Calculated properties

the aqueous oxidation of the Si-P bond of Si(OH)3-PH2 (a cluster model of phosphorus-doped silicon) by peracetic acid (3 further explicit waters, etchant at 1 mol/L, multistep oxidation) was studied in LC-ωPBE-D3(BJ)/SMD//B3LYP-D4 (remark: this method missed its lab check; in ωB97M-V/SMD it lies below a neighboring minimum, so is no barrier from that side), where its Gibbs energy ΔG at 25 °C of the third TS referenced to the separated reactants (Si–P bond rupture accompanied by 4 hydrogen transfers) equals -310.6 kJ/mol.